DFT results

Crystal  Symmetry  Functional  Remark  Calculated onset above band gap [eV]  Onset of direct absorption at 10 per μm [eV]  Direct absorption at 589 nm [per μm]  Efficiency of an ideal solar cell 0.5 μm thick by direct absorption [%]
Sr2MnAs2  Ibam  r2SCAN+rVV10 shifted to the HSE06 gap  -  0.11  2.19  4.6  23.8
Ho5YN6  C2/m  r2SCAN shifted to the HSE06 gap  4f levels left out  0.46  1.48  20  19.3
Ba5Ge2Te2  Cmce  r2SCAN+rVV10 shifted to the HSE06 gap  -  0.03  1.37  20  24.6
Ba3CaIrO6  R-3c  r2SCAN shifted to the HSE06 gap  -  0.12  1.59  0.17  16.7
SrGeAs2  I-42d  r2SCAN+rVV10 shifted to the HSE06 gap  -  0.75  2.16  6.9  13.1
Sr2PdPuO6  R-3  r2SCAN shifted to the HSE06 gap  -  0.01  2.10  11  21.5
TlAc2PaS6  R3  r2SCAN+rVV10 shifted to the HSE06 gap  -  0.30  3.08  0.00  7.8
MgScAlS4  Imma  r2SCAN shifted to the HSE06 gap  -  0.75  3.68  0.098  10.1